Calculated properties

- hexagonal Hf4AuZnC2(11-20) slab (#187), film thickness 4.9 Å: DFT-r2SCAN vacuum work function 3.50 eV
- ordered Hf0.6Zr0.4S1.6Te0.4, Ti incorporated on the Zr sublattice (next to 6 S) in a sheet, 1 in every 4 substituted: rev-vdW-DF2 (remark: doubtful) vacuum work function 5.36 eV
- orthorhombic YIrGe(010) slab (#62), film thickness 8.5 Å: DFT-PBEsol vacuum work function 3.79 eV
- hexagonal ScZn2(10-10) slab (#194), film thickness 4.5 Å: DFT-HSE06 vacuum work function 3.59 eV
- tetragonal Ta2Ru3(110) slab (#139), film thickness 8.9 Å: rMS-RPBEl vacuum work function 4.39 eV
- Ti4Ir2Co (R-3m), (0001) surface, 13.8 Å film: DFT-HSE06 vacuum work function 3.13 eV
- orthorhombic Ca2MgPt2(100) slab (#71), film thickness 8.6 Å: DFT-HSE06 vacuum work function 3.15 eV
- KAgInCl6 (C2), (100) surface, 6.9 Å film: DFT-r2SCAN vacuum work function 6.98 eV
- hexagonal Co2Sn3(0001) slab (#194), film thickness 18.9 Å: r2SCAN+rVV10 vacuum work function 4.35 eV
- rhombohedral CoNi(10-11) slab (#166), film thickness 8.5 Å: DFT-HSE06 vacuum work function 4.12 eV
- rhombohedral Ag5Cu2(11-20) slab (#166), film thickness 7.0 Å: DFT-PBEsol vacuum work function 4.37 eV
- monoclinic Hf2Se3(010) slab (#11), film thickness 5.5 Å: DFT-r2SCAN vacuum work function 4.32 eV
- tetragonal HoRu2Si2(100) slab (#139), film thickness 4.1 Å: optPBE-vdW vacuum work function 4.45 eV
- AgCu2Al4 (I4mm), (100) surface, 4.1 Å film: DFT-HSE06 (remark: doubtful: the cell's symmetry or starting geometry may have kept it from a lower structure) vacuum work function 4.18 eV
- trigonal InAuSb2(11-20) slab (#156), film thickness 8.6 Å: r2SCAN+D4 (remark: doubtful) vacuum work function 4.49 eV
- tetragonal CaSc4Pd5(110) slab (#123), film thickness 9.4 Å: DFT-r2SCAN vacuum work function 3.41 eV
- orthorhombic CaPdZn2Ge(100) slab (#44), film thickness 4.1 Å: DFT-r2SCAN vacuum work function 3.91 eV
- CrAl (P4/nmm), (001) surface, 11.6 Å film: HSEsol vacuum work function 3.29 eV
- trigonal YHf2N3(11-20) slab (#164), film thickness 9.7 Å: DFT-r2SCAN vacuum work function 3.06 eV
- monoclinic Sn5Se5S(100) slab (#12), film thickness 12.2 Å: DFT (LDA) vacuum work function 5.32 eV
- cubic YRhPdZn(110) slab (#216), film thickness 9.1 Å: DFT-r2SCAN vacuum work function 3.46 eV
- Ti6GaN, (11-20) film, about 12 Å thick (on the ordered crystal's own axes): DFT-HSE06 vacuum work function 3.70 eV
- trigonal Hf10Ga6N(10-11) slab (#162), film thickness 8.7 Å: BEEF-vdW vacuum work function 3.77 eV
- rhombohedral Au2SnSb(11-20) slab (#160), film thickness 4.1 Å: MS-B86bl vacuum work function 4.46 eV